Simulation summary

orthorhombic FePCl₈ (Pbcm, no. 57) by r2SCAN+U+rVV10 -> density 2.22 g/cm³, energy above competing phases -32 meV/atom
orthorhombic NaIn₄Br₅ (Cmcm, no. 63) by r2SCAN+rVV10 -> density 4.74 g/cm³, cohesive energy 2.83 eV/atom
tetragonal Li₄Zn₃O₅ (I-4m2, no. 119) by PBE -> density 4.07 g/cm³, energy above competing phases 34 meV/atom, cohesive energy 3.73 eV/atom
tetragonal K₂MgCrF₆ (P4/mbm, no. 127) by r2SCAN+U -> density 3.28 g/cm³, energy above competing phases 37 meV/atom